Simulation summary

Calculations on a sheet of CdHfCl6 (R3) (3 layers) with GGA-PBE (remark: doubtful: the reference from which the result counts may be unsound) yield an electron affinity χ of 4.4 eV.
Calculations on the (11-20) facet of Cd2AsI (R3m) (9.0 Å film) with GGA-PBEsol yield an electron affinity χ of 4.0 eV.
With r2SCAN+D3(BJ), we obtain for a 2D sheet of MoSSe (P-3m1) (1 layer) (remark: doubtful) an electron affinity χ of 4.5 eV.
Calculations on a 2D sheet of hafnium trisulfide (P21/m) (2 layers) with optB86b-vdW yield an electron affinity χ of 5.0 eV.
With GGA-PBEsol, we obtain for the (110) facet of HfNF (F-43m) (16.3 Å film) an electron affinity χ of 1.8 eV.
Calculations on a neutral Ge vacancy (site 1 of 2) in a sheet of GeAsSe (24-atom cell) with GGA-PBEsol yield an electron affinity χ of 4.3 eV.
With PBE+D3(BJ), we obtain for the (11-20) facet of Cd2Zn3S5 (R3m) (5.9 Å film) an electron affinity χ of 3.7 eV.
With r2SCAN+D3(BJ)-ATM, we obtain for the (010) facet of Nb2AsP (Pc) (9.6 Å film) an electron affinity χ of 3.9 eV.
With PBE0@PBE, we obtain for a 2D sheet of Sn2S3Se (Pmc21) (2 layers) (remark: doubtful) an electron affinity χ of 4.7 eV.
With GGA-PBE, we obtain for a 2D sheet of rhombohedral tungsten disulfide (1 layer) an electron affinity χ of 3.6 eV.
Calculations on the (010) surface of Al6P4SbAs (Cm) (17.9 Å film) with PBE0@PBE yield an electron affinity χ of 4.0 eV.
Calculations on the (11-20) surface of NaBiS2 (R-3m) (16.3 Å film) with PBE+D3(BJ) yield an electron affinity χ of 3.0 eV.
With r2SCAN+rVV10, we obtain for a sheet of W2S3Se (Pmn21) (2 layers) (remark: doubtful) an electron affinity χ of 4.4 eV.
Calculations on a 2D sheet of LiBiCl4 (C2/m) (2 layers) with PBEsol+D3(BJ) yield an electron affinity χ of 4.7 eV.
With PBE+D3(BJ), we obtain for a sheet of Hf2ZrS2Se4 (Cm) (2 layers) an electron affinity χ of 5.1 eV.
Calculations on the (110) surface of Cs2RbI3 (I4/mmm) (15.1 Å film) with PBE+D3 yield an electron affinity χ of 1.4 eV.